Computed values

* shorted capacitor of wurtzite Al0.67Sc0.33N (0001) on Ti-ended TiN(111) and under W(110), 8 cation planes thick, ordered alloy with zigzag chains of the rarer cation, rock-salt TiN and bcc W strained to fit the film, abrupt single-domain model, at the bottom electrode: RPBE on r²SCAN+rVV10 geometries (remark: the same calculation in r2SCAN+rVV10 missed its lab check; the bottom electrode is strained by up to 5.6%; includes any change in the interface's bonding) electron barrier change ΔΦn upon polarization switching (away from the electrode minus toward it) -1.03 eV
* Si(100)-(2×1), with one OH and one H on each dimer, and every OH on the same side of the row, band of the Mo-Cl stretch of Cl bonded to Mo (mixed with the skeletal bend at Mo bonded to Cl and three O; one mode per cell) at the reacting site before the step O-H* + O-MoO2Cl* → (O)2MoO2* + HCl (earlier: MoO2Cl2 binds at O-H and loses Cl as HCl), 1.2 nm² cell: rev-vdW-DF2 average bond length for the stretching mode 2.263 Å
* α-cristobalite SiO2(101) with 4.9 single silanols per nm², reaction OH* + AcOH → OAc* + H2O (surface group's replacement), 1.63 nm² cell: transition-state theory on r²SCAN+rVV10 (remark: not checked against measurements) log10(r/s⁻¹) per free site from the gas at 1 Torr and 200 °C -2.7, log10(r/s⁻¹) per free site from the gas at 1 Torr and 300 °C -2.2, log10(r/s⁻¹) per free site from the gas at 1 Torr and 400 °C -1.8, decadic logarithm of the unimolecular rate constant (s⁻¹) for reaction of the adsorbed complex at 100 °C -3.8, decadic logarithm of the unimolecular rate constant (s⁻¹) for reaction of the adsorbed complex at 200 °C -0.4, decadic logarithm of the unimolecular rate constant (s⁻¹) for reaction of the adsorbed complex at 300 °C 1.8
* O(2×1)/W(110) (θ = 0.50 ML, threefold hollow), reaction WF6 → WF5* + F* (dissociative adsorption), 1.13 nm² cell: r²SCAN+rVV10 (remark: not checked against measurements; a structure isn't fully relaxed) E_rxn (product vs. separated reactants) -0.92 eV
* product complex of the gas-phase ligand exchange Pt(CH3)2(cod) + SiCl4 → Pt(CH3)(cod)Cl + SiCl3CH3, singlet; cod: 1,5-cyclooctadiene: ωB97M-V//ωB97X-D3(BJ) (remark: not checked against measurements) ΔH(298 K) relative to separated reactants -82.7 kJ/mol
* β-Si3N4(0001) terminated with 6.0 NH2 and 6.0 NH groups per nm², reaction N-H* + Co(iPr-amd)2 → N-Co(iPr-amd)* + HiPr-amd (first ligand exchange; iPr-amd = N,N'-diisopropylacetamidinato), 1.50 nm² cell: HSE06-D3(BJ)//r²SCAN+rVV10 (remark: not checked against measurements; a structure isn't fully relaxed) energy of adsorption before reaction, with negative values for bound states -1.02 eV, energy of the separated products relative to the separated reactants 0.37 eV, reaction energy ΔE, separated reactants → separated products, at the most favorable site found -0.06 eV, ΔE_rxn from the separated reactants to the adsorbed products, prior to desorption -0.61 eV
* beta-Ga2O3, interstitial oxygen paired with gallium-site zirconium, charge 0, spin 1/2, on the Ga site with 6 O at a mean 2.00 Å, about C1 symmetry, nucleus: O with 1 Ga at 2.00 Å, 2 O at 2.05 to 2.19 Å and 1 Zr at 2.08 Å, part of the defect and with the most spin: r²SCAN on HSE06 geometries (remark: this charge is never the stable one; in a test radical the isotropic part was over 25% off the all-electron value) ¹⁷O isotropic hyperfine coupling constant -74.6 MHz, electron–nuclear dipolar coupling constant T for ¹⁷O (A∥ = A_iso + 2T) -101 MHz
* aqueous conversion of [Sn(C6H4O7)(H2O)]²⁻ (distorted seesaw, singlet, ligand bound by 1 alcohol O and 2 carboxyl O) to [Sn(C6H4O7)]²⁻ (trigonal pyramidal, singlet, ligand bound by 1 alcohol O and 2 carboxyl O), balanced by liquid water; ligand, in any protonation state: citrate: ωB97M-V/SMD//B3LYP-D4 with no outer waters (remark: not checked against measurements) ΔG° at 25 °C 13.6 kJ/mol